Simulation summary

Calculations on Cs4Au2BiSb (space group Amm2) with r2SCAN+rVV10 yield an effective hole mass parallel to b of 0.96 m0, a hole effective mass along a of 3.0 m0 and a hole mass parallel to the c-axis of 3.1 m0.
Calculations on rhombohedral LaIr3 (space group R-3m, #166) with DFT (r2SCAN) yield a ratio of absorption cross-section to particle volume for a small sphere suspended in water at wavelengths of 400 to 700 nm of 11 μm²/μm³ and a ratio of absorption cross-section to particle volume for a small sphere suspended in water at wavelengths of 700 to 1350 nm of 3.2 μm²/μm³.
Calculations on monoclinic ZnPtF5 (space group C2/c, #15) with DFT (r2SCAN) yield a ΔEf of -1.82 eV atom⁻¹.
With DFT (r2SCAN), we obtain for hexagonal Ce3AgSiS7 (space group P6_3, #173) a computed hydrostatic deformation potential of the lowest direct gap (dE/d ln V) of 0.62 eV, a d ln M/d ln V of 0.13 and a K of 66.2 GPa.